Compound, Space group, Case, Theory, ε_⊥ (normal to the (0001) plane) [%]
Pb4SnTe5, No. 166, (0001) in-plane biaxial strain of -1%, r²SCAN, 1.004
ScAl3N4, P3m1, -1% biaxial strain in the (0001) plane, r²SCAN, 0.710
Li3MoO3F3, No. 146, (0001) in-plane biaxial strain of -2%, r²SCAN, 1.042
Nb2GaC MAX phase, -, (0001) in-plane biaxial strain of -0.75%, r²SCAN, 0.724
SnC, No. 156, (0001) in-plane biaxial strain of +0.8%, r²SCAN, -0.276
InGaZnO4, No. 160, (0001) in-plane biaxial strain of +1%, r²SCAN, -0.971
Cr2MoVN4, No. 156, (0001) in-plane biaxial strain of +2.4%, r²SCAN, -1.079
GaAlAsSb, R3m, -2% biaxial strain in the (0001) plane, r²SCAN, 0.973
Mg2CdZn3Te6, No. 156, (0001) in-plane biaxial strain of +0.8%, r²SCAN, -0.531
ZrSiC2, P63mc, -1.5% biaxial strain in the (0001) plane, HSE06, 0.760
SnHfO3, No. 160, (0001) in-plane biaxial strain of -1.5%, r²SCAN, 1.524
WSSe, No. 160, (0001) in-plane biaxial strain of +1%, r2SCAN+D3(BJ), -0.509
BaPdCuGa, No. 160, (0001) in-plane biaxial strain of -3%, r²SCAN, 2.242
BeZnTe2, No. 160, (0001) in-plane biaxial strain of +4.5%, r²SCAN, -2.077
B4N3As, No. 156, (0001) in-plane biaxial strain of +1.2%, r²SCAN, -0.686
InAl2P3, No. 156, (0001) in-plane biaxial strain of +1%, r²SCAN, -0.515
CsNa2BiBr6, No. 146, (0001) in-plane biaxial strain of +2.4%, r²SCAN, -2.201
ordered Si0.5Ge0.125Sn0.375, No. 160, (0001) in-plane biaxial strain of -2%, r²SCAN, 1.019
GeSn9, R3m, +3% biaxial strain in the (0001) plane, r²SCAN, -1.439
SnGeSi, P3m1, +2% biaxial strain in the (0001) plane, r²SCAN, -0.800
LiBiS2, No. 166, (0001) in-plane biaxial strain of +0.75%, r²SCAN, -0.529
Cd2ZnTe3, No. 156, (0001) in-plane biaxial strain of -0.5%, HSE06, 0.353
ordered Mg0.2Cd0.8Se, No. 160, (0001) in-plane biaxial strain of -2.4%, HSE06, 2.027
CsNdS2, P63/mmc, -3% biaxial strain in the (0001) plane, PBEsol, 1.963